| crystal | symmetry | theory | result |
|---|---|---|---|
| Ni2Al2Si | P-3m1 | DFT-LDA | net magnetic moment μ 0.00 Bohr magnetons per atom |
| delta-NiIn | Pm-3m | r2SCAN meta-GGA | K0 137 GPa |
| Sr2LuTaO6 | R-3, No. 148 | HSE06 hybrid DFT | formation enthalpy -3.28 eV atom⁻¹ |
| Na5Pd3Pb4 | P-62m, No. 189 | r2SCAN meta-GGA | mass per unit volume 7.07 g/cm3; cohesive energy Ec 2.70 eV atom⁻¹; density of states at the Fermi level 0.393 per eV per atom |
| PtBe2 | Pnma, No. 62 | r2SCAN meta-GGA | formation enthalpy -0.62 eV atom⁻¹ |
| CuGeO3 | P4/m, No. 83 | r2SCAN meta-GGA | largest local moment 0.68 μ_B; saturation magnetization 0.00 T; energy of the lowest non-ferromagnetic order relative to the ferromagnetic state -35 meV per magnetic atom |
| Ac2FeAlO6 | P4/mbm, No. 127 | r2SCAN+U | net magnetic moment μ 0.00 Bohr magnetons per atom |
| CaCr2P2 | I4/mmm, No. 139 | r2SCAN meta-GGA | mass per unit volume 3.95 g/cm3; energy above the convex hull of competing phases -10 meV/atom; cohesive energy Ec 3.94 eV atom⁻¹; density of states at the Fermi level 0.43 per eV per atom |
| BPO4 | P-43n, No. 218 | G0W0 with the Bethe-Salpeter equation (from r2SCAN) | computed optical bandgap at the G0W0/BSE level 9.48 eV; lowest direct exciton energy (G0W0+BSE) 9.48 eV; computed exciton binding energy included in the optical gap 1.26 eV |
| K4TiMn2As4 | I-42m | r2SCAN+rVV10 | largest local moment 4.17 μ_B; saturation magnetization 0.00 T; energy of the lowest non-ferromagnetic order relative to the ferromagnetic state -59 meV per magnetic atom |
| V2P2O7 | C2/m, No. 12 | r2SCAN+U | formation enthalpy -2.46 eV atom⁻¹ |
| La2CuTiO6 | P2_1/c, No. 14 | r2SCAN meta-GGA | mass per unit volume 6.55 g/cm3; cohesive energy Ec 6.43 eV atom⁻¹ |
| RbMn3CrO8 | Cm, No. 8 | r2SCAN+rVV10 | shear modulus 65 GPa; modulus of elasticity 172 GPa |
| Cs3Cd2Tl10 | I4mm | r2SCAN meta-GGA | mass per unit volume 8.20 g/cm3; energy above the convex hull of competing phases 26 meV/atom; cohesive energy Ec 1.78 eV atom⁻¹; density of states at the Fermi level 0.55 per eV per atom |
| RbLu2TaO6 | P21 | r2SCAN+rVV10 | formation enthalpy -3.37 eV atom⁻¹ |
| LaTcO3 | Pnma | r2SCAN meta-GGA | net magnetic moment μ 0.00 Bohr magnetons per atom |
| NaAuTl | Cmcm, No. 63 | PBE0 | net magnetic moment μ 0.00 Bohr magnetons per atom |
| La2Ni2I | P6_3/mmc, No. 194 | r2SCAN+rVV10 | formation enthalpy -0.77 eV atom⁻¹ |
| InTi2Cl6 | C2/m | r2SCAN+U+rVV10 | mass per unit volume 2.85 g/cm3; energy above the convex hull of competing phases 23 meV/atom |
| CaCdI4 | Cm, No. 8 | r2SCAN+rVV10 | atomic volume 47.3 Å³ per atom |
| Fe2VO4 | C2/m, No. 12 | r2SCAN+U | computed energy gap 0.79 eV |
| LiCr2F6 | C2/c | r2SCAN+U | formation enthalpy -2.97 eV atom⁻¹ |
| SbXeF7 | P21/m | r2SCAN+D4 | E_latt 84.9 kJ/mol |
| ZnGeTeO6 | P4_2nm, No. 102 | r2SCAN meta-GGA | formation enthalpy -1.43 eV atom⁻¹ |
| CsTaF6 | F-43m, No. 216 | HSE06 hybrid DFT | computed energy gap 8.81 eV |
| Ti2RuH2 | I4/mmm, No. 139 | r2SCAN meta-GGA | shear modulus 93 GPa; modulus of elasticity 239 GPa |
| YReMn | Imma, No. 74 | r2SCAN meta-GGA | mass per unit volume 9.99 g/cm3; cohesive energy Ec 5.09 eV atom⁻¹; density of states at the Fermi level 0.65 per eV per atom |
| Ag3CaMn4O12 | Im-3, No. 204 | GGA-PBE | largest local moment 2.26 μ_B; saturation magnetization 0.52 T; spin polarization ratio at the Fermi energy (absolute value) 17 %; energy of the lowest non-ferromagnetic order relative to the ferromagnetic state 40 meV per magnetic atom |
| K2Be2MnS4 | C2/c, No. 15 | r2SCAN meta-GGA | formation enthalpy -1.29 eV atom⁻¹ |
| AgSO4 | C2/c, No. 15 | r2SCAN meta-GGA | formation enthalpy -1.01 eV atom⁻¹ |
| Tl2PtCl4 | P4/mmm, No. 123 | HSE06 hybrid DFT | computed smallest direct gap 3.32 eV |
| Cs2AgScCl6 | Fm-3m, No. 225 | r2SCAN+rVV10 | net magnetic moment μ 0.00 Bohr magnetons per atom |